First-principles data

According to r²SCAN, Bi$_{2}$Mg$_{4}$AsPO$_{12}$ (space group Amm2) (at 6 GPa) has a relative volume variation of -5.650 %.

At the r²SCAN level, vanadium(III) sulfide (space group R-3c) (at 6 GPa) shows a relative volume variation of -4.196 %.

At the r2SCAN+D3(BJ) level, HfTe2 (space group P63mc) (at 6 GPa) shows a relative volume variation of -13.98 %.

According to PBEsol, 2H-zinc selenide (at 2 GPa) has a relative volume variation of -2.813 %.